Computed values

crystal  case  theory  closest Re···Re contact within the cluster [angstrom]  shortest adsorbate–Si(surface) distance [angstrom]  sum of the Bader charges of the cluster atoms [e]  cluster net spin magnetic moment from Hirshfeld analysis [μ_B]  adhesion energy from a single-point free-cluster reference at the supported geometry (positive if bound) [eV]
2-atom Re nanocluster on bare Si-Co-Si-terminated CoSi$_2$(111)  most stable three-dimensional or standing geometry  r²SCAN+rVV10  2.27  2.41  -0.04  3.0  8.49